Calculated properties

Q: What does r²SCAN+U give for Mn3Cr2Si3O12 (space group #230) (at 300 K)?
A: The median MFP of heat-carrying phonons is 20 nm, the median speed of heat-carrying phonons is 3.7 km s⁻¹ and the median relaxation time of heat-carrying phonons is 4.3 ps.

Q: What does r²SCAN+U give for Gd3FeO6 (space group #36) (at 300 K)?
A: The median MFP of heat-carrying phonons is 60 nm, the median speed of heat-carrying phonons is 2.7 km s⁻¹ and the median relaxation time of heat-carrying phonons is 19 ps.

Q: What does r²SCAN+U give for Fe2TiO5 (space group #15) (at 300 K)?
A: The median MFP of heat-carrying phonons is 22 nm, the median speed of heat-carrying phonons is 3.7 km s⁻¹ and the median relaxation time of heat-carrying phonons is 5.5 ps.

Q: What does DFT-r2SCAN give for LiVO2(TeO3) (space group #19) (at 300 K)?
A: The median MFP of heat-carrying phonons is 13 nm, the median speed of heat-carrying phonons is 2.3 km s⁻¹ and the median relaxation time of heat-carrying phonons is 5.6 ps.

Q: What does r²SCAN+U give for tetragonal FeCr2O4 (at 300 K)?
A: The median MFP of heat-carrying phonons is 100 nm, the median speed of heat-carrying phonons is 3.8 km s⁻¹ and the median relaxation time of heat-carrying phonons is 20 ps.

Q: What does DFT-r2SCAN give for zircon-type YbVO4 (at 300 K)?
A: The median MFP of heat-carrying phonons is 17 nm, the median speed of heat-carrying phonons is 2.9 km s⁻¹ and the median relaxation time of heat-carrying phonons is 6.5 ps.

Task: estimate the DFT-r2SCAN result for Nd2Fe2O3Se2 (space group #139) (at 300 K).
Answer: median MFP of heat-carrying phonons 8.0 nm, median speed of heat-carrying phonons 2.4 km s⁻¹ and median relaxation time of heat-carrying phonons 4.2 ps

Task: estimate the r²SCAN+U result for Li6CoO4 (space group P42/nmc) (at 600 K).
Answer: median MFP of heat-carrying phonons 8.1 nm, median speed of heat-carrying phonons 4.2 km s⁻¹ and median relaxation time of heat-carrying phonons 1.8 ps

Task: estimate the r²SCAN+U result for pyrophanite (MnTiO3) (space group #148) (at 300 K).
Answer: median MFP of heat-carrying phonons 48 nm, median speed of heat-carrying phonons 3.9 km s⁻¹ and median relaxation time of heat-carrying phonons 9.7 ps

Q: What does DFT-r2SCAN give for perovskite CuSeO3 (space group #62) (at 300 K)?
A: The median MFP of heat-carrying phonons is 25 nm, the median speed of heat-carrying phonons is 2.4 km s⁻¹ and the median relaxation time of heat-carrying phonons is 9.0 ps.

Q: What does DFT-r2SCAN give for double perovskite Ba2TmRuO6 (at 600 K)?
A: The median MFP of heat-carrying phonons is 11 nm, the median speed of heat-carrying phonons is 2.8 km s⁻¹ and the median relaxation time of heat-carrying phonons is 4.8 ps.

Task: estimate the DFT-r2SCAN result for NaBa3RuO6 (space group #167) (at 300 K).
Answer: median MFP of heat-carrying phonons 42 nm, median speed of heat-carrying phonons 2.6 km s⁻¹ and median relaxation time of heat-carrying phonons 14 ps